SnSi<sub>11</sub> (No. 21)
functional: PBEsol
mean density of states in a window of roughly ±0.4 eV centred on E<sub>F</sub>: 0.364 states/eV per atom

WNb2ReS8 (Pmm2, orthorhombic), -1% biaxial strain in the (001) plane
functional: GFN1-xTB (tight binding)
remark: doubtful: it relaxed to a cell whose proportions differ from the given one's by over 8%
mean density of states in a window of roughly ±0.4 eV centred on E<sub>F</sub>: 0.426 states/eV per atom
strain energy per atom: 1.313 meV per atom
⟨σ<sub>∥</sub>⟩ (tension positive): -1.418 GPa